Computed values

crystal & space group & system & functional & remark & result \\
\hline
β-Ga2O3 & C2/m & Sb on Ga's site, in its lowest form at each charge & DFT-HSE06 & not checked against measurements & E(2+/0) - E_VBM 3.53 eV; rate of change with pressure of ET − EV for the (+2/0) level 30 meV/GPa; d(EC − ET)/dp, +2/0 level 16 meV/GPa \\
an extra Ru atom in amorphous AlN & - & mean over cells' lowest sites & DD-PBE0 on r²SCAN geometries & not checked against measurements; a learned potential made the glass & E(2+/+) - E_VBM 1.43 eV; E(+/0) - E_VBM 1.90 eV; E(0/-) - E_VBM 2.70 eV \\
orthorhombic Si2ON2 & Cmc21 & interstitial P & DFT-HSE06 & a lower state may be missing; the host's gap may be too narrow; this method missed its lab check & E(3+/2+) - E_VBM 0.72 eV; E_CBM - E(3+/2+) 5.87 eV; E(2+/+) - E_VBM 1.60 eV; E_CBM - E(2+/+) 4.99 eV; E(+/0) - E_VBM 2.73 eV; E_CBM - E(+/0) 3.87 eV \\
interstitial N atom located within the sheet of suspended monolayer MoSi2N4 & - & - & r²SCAN+rVV10 & the same atoms are lower as another defect; such values missed their lab check & E(+/0) - E_VBM 0.03 eV; E_CBM - E(+/0) 1.87 eV; ε(+1/0) − E_vac -5.44 eV; E(0/-) - E_VBM 0.87 eV; E_CBM - E(0/-) 1.03 eV; ε(0/-1) − E_vac -4.60 eV \\
Sb on S's site in free-standing monolayer 1T-SnS2 & - & - & r²SCAN+rVV10+SOC & such values missed their lab check & E(0/-) - E_VBM 1.27 eV; E_CBM - E(0/-) 0.68 eV; ε(0/-1) − E_vac -5.84 eV \\
N occupying the oxygen site in a-InGaZnO4 cooled from the melt at 270 K/ps & - & O site originally coordinated by two Ga (1.87, 1.92 Å), one In (2.18 Å) and one Zn (2.22 Å) & DFT-HSE06 & a learned potential made the glass; not checked against measurements, and a related check on crystals missed; one site in one model; may include the glass's own relaxation & E(+/-) - E_VBM 1.40 eV \\
adatom of H on the S face on free-standing monolayer WSSe (Janus 2H) & - & - & DFT-HSE06 & the same atoms are lower as another defect; such values missed their lab check & E(+/0) - E_VBM 1.37 eV; E_CBM - E(+/0) 0.87 eV; ε(+1/0) − E_vac -4.44 eV; E(0/-) - E_VBM 2.06 eV; E_CBM - E(0/-) 0.18 eV; ε(0/-1) − E_vac -3.76 eV \\
an extra Ru atom in fluorosilicate glass (SiOF) with 7% F & - & mean over cells' lowest sites & DD-PBE0 on r²SCAN geometries & not checked against measurements; the glass is a bond-switching model & E(3+/2+) - E_VBM 0.58 eV; E(2+/+) - E_VBM 4.17 eV; E(+/0) - E_VBM 7.41 eV; E(0/-) - E_VBM 7.97 eV \\
ferroelectric orthorhombic HfO2 & - & Mg at the Hf position complexed with a vacant O site, lowest-energy configuration for each charge state & DD-r²SCAN & not checked against measurements & E(0/-) - E_VBM 4.88 eV; rate of change with pressure of ET − EV for the (0/-1) level 1 meV/GPa; d(EC − ET)/dp, 0/-1 level 10 meV/GPa \\
C on S's site in free-standing monolayer SnS (puckered) & - & - & r²SCAN+rVV10 & such values missed their lab check & E(+/0) - E_VBM 0.17 eV; E_CBM - E(+/0) 1.70 eV; ε(+1/0) − E_vac -4.78 eV; E(0/-) - E_VBM 1.03 eV; E_CBM - E(0/-) 0.84 eV; ε(0/-1) − E_vac -3.92 eV \\
1T-HfS2 & - & interstitial O & r²SCAN+rVV10 with HSE06 band edges & a lower state may be missing & E(0/2-) - E_VBM 1.35 eV; E_CBM - E(0/2-) 0.50 eV \\
rhombohedral YOF & R-3m & S at the F position & DFT-HSE06 & the host's gap may be too narrow; not checked against measurements & E(+/-) - E_VBM 2.47 eV; E_CBM - E(+/-) 4.15 eV \\
CuAu-I ordered InGaAs2 & P-4m2 & Ga antisite on the As site, N↑ − N↓ equivalent to 0 μB at q = 0 and 1 μB at q = -1 & HISS & this method missed its lab check & E(0/-) - E_VBM 0.68 eV; E_CBM - E(0/-) 0.26 eV \\
beta-Si3N4 & - & nitrogen–silicon divacancy, N site surrounded by 3 Si atoms averaging 1.73 Å away, m_tot(q = -1) = 0 μB, m_tot(q = -2) = 1 μB, q = -1 not in its ground-state configuration & DD-r²SCAN & a lower electronic state was found; one charge is never the lowest (negative U) & E(-/2-) - E_VBM 0.85 eV; E_CBM - E(-/2-) 6.10 eV \\
in-layer selenium interstitial in freestanding single-layer 2H-WSe2 biaxially stretched by 2% & - & - & rev-vdW-DF2 & the same atoms are lower as another defect; such values missed their lab check & E(+/0) - E_VBM 0.45 eV; E_CBM - E(+/0) 0.92 eV; ε(+1/0) − E_vac -4.96 eV; E(0/-) - E_VBM 1.54 eV; E_CBM - E(0/-) -0.18 eV; ε(0/-1) − E_vac -3.86 eV \\
N on O's site in amorphous In-Ga-Zn oxide (In:Ga:Zn = 4:2:3) & - & at an O site originally bonded to Zn at 2.08 Å, In at 2.11 Å, In at 2.18 Å, In at 2.21 Å & DFT-HSE06 & a learned potential made the glass; not checked against measurements, and a related check on crystals missed; one site in one model & E(+/-) - E_VBM 1.34 eV \\